r2SCAN+rVV10 predicts that K3Nd2TmSe6 (C2/m) has a CBM effective mass of 0.54 m0.

r²SCAN predicts that Rb3KAs2O5 (Cm) has a CBM effective mass of 1.80 m0.

r2SCAN+rVV10 gives lead(II) sulfide (PbS) (P6_3/m) a CBM effective mass of 0.44 m0. Measurements on PbS (halite, Fm-3m) find an electron mass of 0.16 m_e.

r²SCAN gives Ta3O7F (Cmmm) a CBM effective mass of 0.50 m0.

r²SCAN predicts that TlCdO(AsO4) (C2/c) has a CBM effective mass of 0.27 m0.

r²SCAN predicts that Dy2CdGe4O12 (P-1) has a CBM effective mass of 0.41 m0.

r2SCAN+rVV10 predicts that C18H20N2O6S2 (C2) has a CBM effective mass of 7.30 m0.

r2SCAN+rVV10 predicts that C10H10BrNO3S (P-1) has a CBM effective mass of 7.90 m0.

r2SCAN+rVV10 gives Na6HgBr6Cl2 (Fm-3m) a CBM effective mass of 0.48 m0.

r2SCAN+rVV10 predicts that Rb3La2NdTe6 (C2/m) has a CBM effective mass of 0.56 m0.

r2SCAN+rVV10 gives RbSbS3 (P21) a CBM effective mass of 0.80 m0.

r2SCAN+rVV10 gives CsPaSb2 (R-3m) a CBM effective mass of 14.00 m0.